Simulation summary

r2SCAN gives Cs7Nb(SO4)6 [R-3] an energy above the hull (EAH) of 0.0 meV atom⁻¹, a cohesive energy of the solid of 4.52 eV/atom and a density of 3.54 g/cm³.

r²SCAN+U predicts that BeVSi2O6 [C2/c] has an electron density-of-states effective mass of 0.52 m₀, a conduction-band effective DOS at room temperature of 9.4e+18 per cm³, a spacing of the two lowest conduction bands in the spin channel of the CBM of 0.58 eV, a hole DOS mass mdh of 22 m₀, an effective density of states at the valence band edge at room temperature of 2.5e+21 per cm³ and a separation of the two highest valence bands in the VBM spin channel of 0.05 eV.

r2SCAN gives Pd5S2 [C2/c] an unscreened free-electron (Drude) plasma energy of 2.64 eV, a lowest principal unscreened plasma frequency of 2.19 eV, a plasmonic quality factor −ε1/ε2 at 633 nm of 0.20, a solar absorptivity of the opaque material of 44 %, a daylight transmission at 10 nm thickness of 37 % and an average interband contribution to Im(ε) in the 800–2500 nm range of 39.

r2SCAN predicts that BaLaZnNbO6 [P1] has a bulk/shear modulus ratio of 2.44, a longitudinal speed of sound of 5.83 km/s, a transverse acoustic velocity of 3.00 km/s, an average acoustic velocity of 3.36 km/s, a Debye characteristic temperature of 423 K and a minimal lattice thermal conductivity (k_min) of 1.2 W/mK.

r²SCAN+rVV10 predicts that K2Ag2CaCl6 [C2/m] has an energy above the hull (EAH) of 69 meV atom⁻¹, a cohesive energy of the solid of 3.45 eV/atom and a density of 2.98 g/cm³.

r2SCAN predicts that CoPt2Cu [R-3m] has a fractional change in magnetic moment per fractional change in volume of 0.29 and a modulus of hydrostatic compression of 217 GPa.

r2SCAN predicts that KWSbO6 [Ima2] has an effective mass of electrons along the crystallographic b axis of 1.5 m₀, an effective electron mass in the c direction of 2.5 m₀ and an electron effective mass along the a axis of 2.7 m₀.

r²SCAN+rVV10 predicts that Rb2PbP2S6 [R-3m] has a hole effective mass in the ab plane of 0.31 m₀ and a mh* along c of 0.10 m₀.

r2SCAN predicts that La2ScPt3Si4 [P-4m2] has a lightness (L*) of 73, a CIE 1976 a* coordinate of 4, a CIELAB b* of -2 and a C* value in CIELAB color space of 4.

r2SCAN predicts that ThRhSiH [P4/nmm] has an unscreened free-electron (Drude) plasma energy of 3.24 eV, a lowest principal unscreened plasma frequency of 3.15 eV, an energy of the lowest plasmon mode of 16.30 eV, a solar absorptivity of the opaque material of 50 %, a daylight transmission at 10 nm thickness of 25 % and a spectral width of the indefinite-permittivity range of 0.00 eV.

r2SCAN predicts that MgTa2Ru5B2 [P4/mbm] has a Ta 5d electron count per atom (filled states) of 3.7, a centre of gravity of the occupied Ta 5d states with respect to the Fermi energy of -2.84 eV, a Ru 4d electron count per atom (filled states) of 7.4, a centre of gravity of the occupied Ru 4d states with respect to the Fermi energy of -2.71 eV, a B 2p electron count per atom (filled states) of 2.5 and a centre of gravity of the occupied B 2p states with respect to the Fermi energy of -4.41 eV.

r²SCAN+rVV10 gives BaPtAgBi2 [P4/nmm] an atomic volume of 27.3 Å³ per atom.

r²SCAN+rVV10 gives Cs2Re2S5 [R-3c] an avg. Bader vol. (Cs) of 38.1 Å³, an avg. Bader vol. (Re) of 13.4 Å³ and an avg. Bader vol. (S) of 28.5 Å³.

r2SCAN gives TlLuBeS3 [Cmcm] an electron effective mass along the a axis of 0.73 m₀, an effective mass of electrons along the crystallographic b axis of 2.9 m₀ and an effective electron mass in the c direction of 3.0 m₀.

r2SCAN gives Y11Mn12C18 [I-43m] an electronic density of states at the Fermi level N(EF) of 0.22 per eV per atom.

r2SCAN gives Sc5MgZr2 [P-1] a Mg-site Vzz of 1.32 ×10²¹ V/m², an asymmetry parameter of the electric field gradient at Mg of 0.39, a Mg quadrupolar coupling magnitude of 6.34 MHz and a position of the highest-frequency peak in the magnesium NQR spectrum of 1.85 MHz.